Within r2SCAN+rVV10, the band of the C-C stretch of CH3 bonded to C (mixed with the N-C stretch of CH2 bonded to C and N; the lower in wavenumber of 2 such; one mode per cell) at the reacting site after the step O-H* + (O)2Hf(NEtMe)2* → (O)3Hf(NEtMe)* + HNEtMe (earlier: Hf(NEtMe)4 binds at O-H and loses NEtMe as HNEtMe, then the grafted group loses NEtMe as HNEtMe to another O-H) on amorphous SiO2 with 4.1 OH per nm² (1.5 nm² cell) (remark: one small patch, and a learned potential made the glass; the product may have lower forms) is found to have a mean length of the stretching bonds of 1.522 Å, a Cartesian force constant between the bond's two atoms (along the bond) of 18.0 eV/Å² and a share of the named motion in the band of 28 %.